First-principles data

monoclinic IrZnAs (C2/m, No. 12) by r²SCAN → formation energy -0.23 eV per atom
Ni2HgAl3 (R-3m) by r²SCAN → formation energy -0.40 eV per atom
tetragonal ZrCu (P4/nmm, No. 129) by r²SCAN → formation energy -0.12 eV per atom
rhombohedral CaZnSbH (R-3m, No. 166) by r²SCAN → formation energy -0.54 eV per atom
trigonal Cd2Hf(CN2)N2 (P-3m1, No. 164) by r²SCAN → formation energy -0.39 eV per atom
tetragonal InGaTeO6 (P42nm, No. 102) by HSE06 → formation energy -1.43 eV per atom
rhombohedral BiInO3 (R3c, No. 161) by r²SCAN → formation energy -1.54 eV per atom
rhombohedral Pb2HfTiO6 (R3, No. 146) by HSE06 → formation energy -2.47 eV per atom
V2ZnC (P63/mmc) by r²SCAN → formation energy -0.43 eV per atom
tetragonal ZrIr2CdBi2 (I-42d, No. 122) by r2SCAN+rVV10 → formation energy -0.31 eV per atom
hexagonal MgRu2Ir3 (P-62m, No. 189) by r²SCAN → formation energy -0.02 eV per atom
tetragonal Cd3ZnS4 (I-42m, No. 121) by r2SCAN+rVV10 → formation energy -0.82 eV per atom